DFT results

| crystal | space group | theory | result |
|---|---|---|---|
| YGaAl2O6 | R3 | MACE-MPA-0+D3(BJ) (machine-learned potential) | shear modulus (Hill average) 86.27 GPa; Young's modulus (Hill average) 223.8 GPa; highest zone-centre vibration of the computed cell 722.7 cm⁻¹; energy of mixing from GaAlO3 and YAlO3 in the R32 structure -7.398 meV/atom; Poisson's ratio (Hill average) 0.297; longitudinal speed of sound in a polycrystal 7.682 km/s |
| ZnCdSi$_{2}$Bi$_{4}$ | I-4, #82 | SevenNet-0 (machine-learned potential) | shear modulus (Hill average) 5.87 GPa; Young's modulus (Hill average) 16.67 GPa; highest zone-centre vibration of the computed cell 266.8 cm⁻¹; energy of mixing from CdSiBi2 and ZnSiBi2 in the I-42d structure 2.170 meV/atom; Poisson's ratio (Hill average) 0.420; longitudinal speed of sound in a polycrystal 2.525 km/s |
| Hf2MoWFe8 | P3m1 | PET-OMat-S (machine-learned potential) | shear modulus (Hill average) 63.77 GPa; Young's modulus (Hill average) 165.9 GPa; highest zone-centre vibration of the computed cell 342.1 cm⁻¹; energy of mixing from HfWFe4 and HfMoFe4 in the P63mc structure -0.097 meV/atom |
| Cs$_{4}$Si$_{2}$As$_{3}$P | Cm, #8 | MACE-MPA-0 (machine-learned potential) | shear modulus (Hill average) 8.40 GPa; Young's modulus (Hill average) 22.47 GPa; highest zone-centre vibration of the computed cell 406.4 cm⁻¹; energy of mixing from Cs2SiP2 and Cs2SiAs2 in the Ibam structure 0.835 meV/atom; Poisson's ratio (Hill average) 0.337; longitudinal speed of sound in a polycrystal 2.925 km/s |